Simulation summary

## Cd4SeTe3 in Amm2
HSE results
hole mass (harmonic mean over directions): 0.252 m_e